1. tetragonal (P4mm) BaTiO$_{3}$(001) sandwiched between SrO-terminated SrRuO$_{3}$(001) electrodes under short-circuit conditions, 17 cation planes thick, ending in TiO2, cubic perovskite SrRuO3 strained to fit the film, abrupt single-domain model, planes counted from the interface that the polarization points away from: r2SCAN+rVV10 (remark: not checked against measurements) layer-averaged cation Bader charge (cation layer 13) 2.30 e, layer-averaged cation Bader charge (cation layer 14) 1.56 e, layer-averaged cation Bader charge (cation layer 15) 2.30 e, layer-averaged cation Bader charge (cation layer 16) 1.56 e, layer-averaged cation Bader charge (cation layer 17) 2.29 e